Calculated properties

DFT-r2SCAN predicts that NbZrN2 (No. 123) has an average DOS within approximately ±0.4 eV of the Fermi level of 0.438 states/eV per atom.